First-principles data

* Ni4Pt3Fe (Immm): PBEsol atomic volume 12.4 Å³/atom
* Rb2SBr4 (I4/mmm): LDA (remark: doubtful) orientationally averaged effective hole mass (harmonic average) 6.736 m_0
* SnMg2SiN4 (I-42m), +1% uniaxial deformation along [001], cell otherwise fixed: DSH threshold energy for strong absorption (10 per micrometer) 4.681 eV, 589 nm reflectivity 13.12 %, refractive index n (λ = 589 nm) 2.136, 589 nm extinction coefficient 0.000, refractive index n (λ = 193 nm) 2.783, 193 nm extinction coefficient 0.849
* Mn7Fe (Fm-3m): MACE-MPA-0 (machine-learned potential) ΔEf 0.00 eV per atom